| Crystal | Symmetry | Functional | Result |
|---|---|---|---|
| Ni2InGe | P21/m | r2SCAN+rVV10 | compression modulus 130 GPa |
| DyVO3 | Pnma | r2SCAN+U | density 7.72 g/cm3 |
| chalcopyrite ZnSiAs2 | - | r2SCAN meta-GGA | electron effective mass in the lightest direction 0.31 m0; largest principal value of the conduction-band effective mass tensor 0.50 m0; energy of the next band above the CBM at the same k-point, relative to the CBM 0.23 eV; minimum energy separation to the next conduction band for states near the CBM 0.14 eV; abs(E_c↑ − E_c↓) 0.00 eV; minimum eigenvalue of the hole effective-mass tensor 0.29 m0 |
| Sc3MgC4 | Immm | r2SCAN meta-GGA | total magnetic moment per atom 0.00 μ_B/atom |